{"compound": "LaCoO3 (lanthanum cobaltite)", "space_group": "P-1", "experimental value": "LaCoO3 (phase not stated): saturation moment per atom 0.14 μB (epitaxial film under tensile strain)", "method": "r²SCANh", "saturation magnetisation μ_0M_s [T]": 0.41, "energy of the lowest non-ferromagnetic order relative to the ferromagnetic state [meV per magnetic atom]": 15}
{"compound": "Pb2TiTcO6", "space_group": "C2/m", "method": "r2SCAN", "saturation magnetisation μ_0M_s [T]": 0.00, "energy of the lowest non-ferromagnetic order relative to the ferromagnetic state [meV per magnetic atom]": -89}
{"compound": "MnVO3", "space_group": "Cc", "method": "r²SCAN+U", "saturation magnetisation μ_0M_s [T]": 0.00, "energy of the lowest non-ferromagnetic order relative to the ferromagnetic state [meV per magnetic atom]": -8}
{"compound": "La2Cu2Tc3O10", "space_group": "P2_1/c", "method": "r²SCAN+U", "saturation magnetisation μ_0M_s [T]": 0.00, "abs((N_↑ − N_↓)/(N_↑ + N_↓)) at E_F [%]": 0.00, "energy of the lowest non-ferromagnetic order relative to the ferromagnetic state [meV per magnetic atom]": -136}
{"compound": "Fe3O4 (ferroferric oxide)", "space_group": "P2/m", "experimental value": "Fe3O4 (inverse spinel, Fd-3m): saturation magnetisation 0.603 T (saturation)", "method": "r²SCAN+U", "saturation magnetisation μ_0M_s [T]": 0.00, "energy of the lowest non-ferromagnetic order relative to the ferromagnetic state [meV per magnetic atom]": -172}